According to HSE, SrPtSi2Ge (space group No. 107) has an E_f of -0.68 eV atom⁻¹. According to GGA-PBEsol, ordered AlSe0.5S0.5 (space group No. 67) (2 + 2 superlattice) has an E_f of -0.66 eV atom⁻¹. At the PBEsol+DMFT level, HfVSe2S2 (space group No. 164) (2 + 2 superlattice) shows a largest local d moment surviving at long times in the paramagnet of 1.137 Bohr magnetons, a maximum instantaneous local moment of a d shell of 1.984 Bohr magnetons and a quasiparticle mass enhancement 1/Z of 2.047. According to GGA-PBEsol, MoSi2-type Cr2Al (remark: doubtful: the cells may be in different spin or electronic states, so their differences needn't come from the stated change) has an E_Hill of 264.4 GPa. According to r²SCAN, Rb2Pt3S4 (space group Fmmm) has an E_f of -0.86 eV atom⁻¹. According to GGA-PBEsol, Lu2NiIrAl4 (space group No. 12) (2 + 2 superlattice) has a mean atomic volume of 17.3 Å³ per atom. According to MACE-MPA-0 (machine-learned potential), Pd3Pt3Cu4 (space group P2/c) (2 + 2 superlattice) has an E_f of -0.05 eV atom⁻¹. According to r2SCAN+D3(BJ)-ATM, ZrNbMo2SiGe (space group No. 6) (1 + 1 superlattice) has a density of states within about 0.4 eV of the Fermi energy of 0.567 states/eV per atom. At the r²SCAN level, D03 Fe3Ga (space group No. 225) shows a total magnetic moment per atom of 1.81 μ_B/atom. At the MACE-MPA-0 (machine-learned potential) level, IrPtCu (space group No. 12) shows an E_f of 0.05 eV atom⁻¹. According to PET-OMat-S (machine-learned potential), HfFeIrAl (space group No. 216) has an arithmetic mean of the Voigt and Reuss shear moduli of 100.2 GPa, an E_Hill of 256.6 GPa, a c11 of 340.2 GPa, a c12 of 121.9 GPa, a c44 of 94.65 GPa and a highest Γ-point phonon frequency of the simulation cell of 281.8 cm⁻¹. According to HSE, CdZn2Sb2 (space group No. 164) (remark: doubtful: it includes the strain energy of another functional's geometry) has an E_f of -0.04 eV atom⁻¹.